Crystal & Case & Method & Elastic constant C$_{12}$ [GPa] & Elastic constant C$_{44}$ [GPa] & Largest local magnetic moment (spin contribution) [μB] & Hill-averaged Poisson ratio & Polycrystalline longitudinal elastic wave velocity v$_l$ [km/s] & Aggregate shear-wave velocity V$_S$ [km/s] & experiment \\
\hline
Ni (nickel) & face-centered cubic starting structure & r2SCAN & 181.7 & 146.3 & 0.721 & 0.296 & 6.308 & 3.396 & C12 = 147.3 GPa (fcc), C44 = 122 GPa (fcc, single crystal), ordered moment = 0.6 μB (fcc, for Ni, 0 K, neutron diffraction), Poisson's ratio = 0.31 (fcc, 298 K), longitudinal speed of sound = 6040 m/s (298 K), transverse speed of sound = 2990 m/s (polycrystal, unmagnetized) \\